First-principles data

Crystal, Space group, lab value, Theory, Remark, Result
Sn3Sb2Te3, Pm-3m, -, r2SCAN, -, spectrally averaged (700–1350 nm) volume-normalised absorption of a small nanosphere in water 2.7 μm² per μm³; spectrally averaged (400–700 nm) volume-normalised absorption of a small nanosphere in water 8.4 μm² per μm³
Cs2LiScF6, Fm-3m, -, HSE06, -, calculated band gap 9.14 eV
AgCd2IO6, R3, -, a switching path (energies and Berry phases in r²SCAN), -, ideal switching field 22.5 MV/cm
Tl2MgCl4, I4/mmm, -, DD-r²SCANH with spin-orbit coupling, -, E_g^dir − E_g (DD-r2SCANH) 0.14 eV
BiPoF, R-3m, -, vdW-DF-cx, -, cell volume per atom 26.9 Å3/atom
SrNbO3, Pnma, -, isotropic Eliashberg theory in PBEsol, -, superconducting transition temperature from isotropic Eliashberg theory 0.0 K
BiCl3 (bismuth chloride), P63/m, -, G0W0 with the Bethe-Salpeter equation (from r²SCAN), "estimated for the indirect exciton, with the direct one at 4.45 eV", calculated optical bandgap at the G0W0/BSE level 4.15 eV
Sc3P, Pnma, -, "r²SCAN, from the Fermi surface", -, ⟨ħω_p⟩ 1.13 eV
(HF)3(NF3), P1, -, HSE06+D3, -, calculated band gap 8.70 eV
ZrNi2Si2, I4/mmm, -, r2SCAN, -, bulk modulus K 184 GPa
PbTiS2, R-3m, -, PBEsol, -, cell volume per atom 21.3 Å3/atom
Be2TiN2, P-3m1, -, r2SCAN, -, formation energy from the elements -1.21 eV per atom
ZnBe2I4Br2, Ibam, -, rev-vdW-DF2, -, crystallographic density D_x 4.15 g cm⁻³
La2AsO4(N3), P-1, -, r²SCAN+rVV10, -, cell volume per atom 16.9 Å3/atom
ZrNbAs, I4/mmm, -, isotropic Eliashberg theory in PBEsol, -, superconducting transition temperature from isotropic Eliashberg theory 2.1 K
LiBeB4N5, Pbcm, -, r²SCAN+rVV10, -, magnetic moment per atom 0.00 μ_B/atom
ZrTi2S6, P21/m, -, "r²SCAN, of the electrons alone, at long wavelengths", -, Δn 1.291; index of refraction (n) 3.490
Cs2Au, I4/mmm, -, r2SCAN, -, cell volume per atom 59.8 Å3/atom
B-niobium pentoxide, -, Nb2O5 (phase not stated): band gap = 3.4 eV (n-type), HSE06, -, calculated band gap 4.11 eV
La3ThAs4, Pm-3m, -, r2SCAN, -, cell volume per atom 28.9 Å3/atom
CsAuZn, P4/nmm, -, PBEsol, -, room-temperature resistivity 36.2 μΩ cm
BaRu2P2, I4/mmm, -, r2SCAN, -, magnetic moment per atom 0.00 μ_B/atom
LiZn5, Cmmm, -, r2SCAN, -, crystallographic density D_x 6.55 g cm⁻³; decomposition energy (negative if stable) 53 meV/atom; cohesive energy of the solid 1.57 eV per atom; D(E_F) 0.29 per eV per atom
Sc2MoN4, Fd-3m, -, r2SCAN, -, formation energy from the elements -1.32 eV per atom